[r2SCAN] VPd3 on 3C-SiC(001): interfacial energy = 1.09 J m-2
[r²SCAN with HSE06 band edges] MoSi on amorphous Al2O3 (remark: a learned potential made the glass; doubtful): ΦBp = 3.98 eV